DFT results

Remeika phase Sn13Co4La3; DFT (r2SCAN); colour CIELAB (L*): 82; colour CIELAB (a*): -1; colour CIELAB (b*): 3; colour CIELAB (C*): 4
orthorhombic Rh2TiMg2 (Cmmm); DFT (r2SCAN); colour CIELAB (L*): 78; colour CIELAB (a*): 1; colour CIELAB (b*): 0.00; colour CIELAB (C*): 1
orthorhombic IrTi3C (Imma); DFT (r2SCAN); colour CIELAB (L*): 74; colour CIELAB (a*): 3; colour CIELAB (b*): 3; colour CIELAB (C*): 4
monoclinic Au2RhLa3 (C2/m); DFT (r2SCAN); colour CIELAB (L*): 81; colour CIELAB (a*): 12; colour CIELAB (b*): 19; colour CIELAB (C*): 23
tetragonal Sn6MgLa (P4/mmm); DFT (r2SCAN); colour CIELAB (L*): 91; colour CIELAB (a*): -1; colour CIELAB (b*): 5; colour CIELAB (C*): 5
Co4Pd3 (I4/mmm); DFT (r2SCAN); colour CIELAB (L*): 88; colour CIELAB (a*): 0.00; colour CIELAB (b*): 8; colour CIELAB (C*): 8
tetragonal Sn4La10N3 (I4/mmm); DFT (r2SCAN); colour CIELAB (L*): 72; colour CIELAB (a*): 0.00; colour CIELAB (b*): 3; colour CIELAB (C*): 3
LaNi4Pd (Cmmm); DFT (r2SCAN); colour CIELAB (L*): 81; colour CIELAB (a*): 1; colour CIELAB (b*): 2; colour CIELAB (C*): 2
orthorhombic GaPt2Ca2 (Immm); DFT (r2SCAN); colour CIELAB (L*): 76; colour CIELAB (a*): -5; colour CIELAB (b*): 8; colour CIELAB (C*): 10
MgZrCu (I4mm); DFT (r2SCAN); colour CIELAB (L*): 73; colour CIELAB (a*): 5; colour CIELAB (b*): -5; colour CIELAB (C*): 8
monoclinic PtMg2Si2 (C2/m); DFT (r2SCAN); colour CIELAB (L*): 75; colour CIELAB (a*): 1; colour CIELAB (b*): 0.00; colour CIELAB (C*): 1
cubic AlZr3 (Pm-3m); DFT (r2SCAN); colour CIELAB (L*): 80; colour CIELAB (a*): -4; colour CIELAB (b*): -1; colour CIELAB (C*): 4
La2Pd3CuSb4 (P-4m2); DFT (r2SCAN); colour CIELAB (L*): 76; colour CIELAB (a*): -1; colour CIELAB (b*): 0.00; colour CIELAB (C*): 1
orthorhombic Al2AgLa8 (Immm); DFT (r2SCAN); colour CIELAB (L*): 86; colour CIELAB (a*): -2; colour CIELAB (b*): 2; colour CIELAB (C*): 3
orthorhombic IrTi4C2 (Cmcm); DFT (r2SCAN); colour CIELAB (L*): 76; colour CIELAB (a*): 2; colour CIELAB (b*): 0.00; colour CIELAB (C*): 2
hexagonal Sn3IrRh2Y3 (P-62m); DFT (r2SCAN); colour CIELAB (L*): 74; colour CIELAB (a*): -1; colour CIELAB (b*): -1; colour CIELAB (C*): 2
tetragonal Pt2DyGe2 (P4/nmm); DFT (r2SCAN); colour CIELAB (L*): 75; colour CIELAB (a*): 7; colour CIELAB (b*): 11; colour CIELAB (C*): 13
monoclinic PdLa6Se5 (C2/m); r2SCAN+rVV10; colour CIELAB (L*): 52; colour CIELAB (a*): 10; colour CIELAB (b*): -8; colour CIELAB (C*): 13
monoclinic Al6AgCu5 (P2/m); DFT (r2SCAN); colour CIELAB (L*): 88; colour CIELAB (a*): 0.00; colour CIELAB (b*): -2; colour CIELAB (C*): 2
tetragonal Pt2Ca2Ba (I4/mmm); DFT (r2SCAN); colour CIELAB (L*): 69; colour CIELAB (a*): 4; colour CIELAB (b*): 10; colour CIELAB (C*): 11
monoclinic Sn2Pd2Ba (C2/m); DFT (r2SCAN); colour CIELAB (L*): 78; colour CIELAB (a*): 1; colour CIELAB (b*): 18; colour CIELAB (C*): 18
rhombohedral Sc2SbP (R-3m); DFT (r2SCAN); colour CIELAB (L*): 69; colour CIELAB (a*): 0.00; colour CIELAB (b*): -6; colour CIELAB (C*): 6
trigonal In2Zn2Ag4Mg3 (P-3m1); DFT (r2SCAN); colour CIELAB (L*): 88; colour CIELAB (a*): 0.00; colour CIELAB (b*): -4; colour CIELAB (C*): 4
monoclinic NiNb2Se2S4 (C2/m); r2SCAN+rVV10; colour CIELAB (L*): 66; colour CIELAB (a*): 0.00; colour CIELAB (b*): 0.00; colour CIELAB (C*): 0.00
trigonal OsFeSrO6 (P312); r2SCAN+U; colour CIELAB (L*): 55; colour CIELAB (a*): 0.00; colour CIELAB (b*): -8; colour CIELAB (C*): 8
tetragonal AlPt4La2Si3 (P-4m2); DFT (r2SCAN); colour CIELAB (L*): 71; colour CIELAB (a*): 7; colour CIELAB (b*): 0.00; colour CIELAB (C*): 7
cubic Al7Ta (Fm-3m); DFT (r2SCAN); colour CIELAB (L*): 86; colour CIELAB (a*): 4; colour CIELAB (b*): 5; colour CIELAB (C*): 7
orthorhombic AlCu3Ba4 (Pmm2); DFT (r2SCAN); colour CIELAB (L*): 78; colour CIELAB (a*): -3; colour CIELAB (b*): 10; colour CIELAB (C*): 10
trigonal Nb2Ta7 (P-3m1); DFT (r2SCAN); colour CIELAB (L*): 70; colour CIELAB (a*): 8; colour CIELAB (b*): -4; colour CIELAB (C*): 9
rhombohedral AgPd2Y4 (R-3m); DFT (r2SCAN); colour CIELAB (L*): 73; colour CIELAB (a*): 4; colour CIELAB (b*): 13; colour CIELAB (C*): 14
Y6Ni2Ag (Immm); DFT (r2SCAN); colour CIELAB (L*): 79; colour CIELAB (a*): 1; colour CIELAB (b*): 3; colour CIELAB (C*): 3
tetragonal AuYCa2 (P4mm); DFT (r2SCAN); colour CIELAB (L*): 83; colour CIELAB (a*): 4; colour CIELAB (b*): 8; colour CIELAB (C*): 9